Crystal & Symmetry & Case & Functional & Calculated band-gap energy [eV] \\
\hline
VPt2Se6 & P-3m1, no. 164 & lattice parameters set to VPt2S6 values & LDA & 0.00 \\
Ca2La2Pd2CuAg & Cm & at 0.5 GPa & GGA-PBEsol & 0.00 \\
Ti2Se3 & R-3m, no. 166 & uniaxially strained by +2% along [11-20] & BEEF-vdW & 0.00 \\
silicon(IV) chloride (SiCl4) & I-43m, no. 217 & P = 0.5 GPa & QSGW & 9.83 \\
NiIr5 & Cmmm, no. 65 & -1% equibiaxial strain in (001) & r²SCAN & 0.00 \\
indium(II) oxide (InO) & Immm, no. 71 & - & LDA & 0.75 \\
Na2PtC6N6 & P-31m & +1.5% biaxial strain in the (0001) plane & r2SCANh & 6.88 \\
Ru2B3 & P63/mmc, no. 194 & P = 5 GPa & r²SCAN & 0.00 \\
Sc2In3AlN6 & P3m1 & - & r²SCAN & 1.43 \\
Ga3AlN3P & R3m, no. 160 & -1.5% equibiaxial strain in (0001), other strain components zero & evGW@r2SCAN & 1.12 \\
Hf5TaSiC3 & P3m1, no. 156 & - & r²SCAN & 0.00 \\
Sc2SnSb & Cmcm, no. 63 & - & GGA-PBEsol & 0.00 \\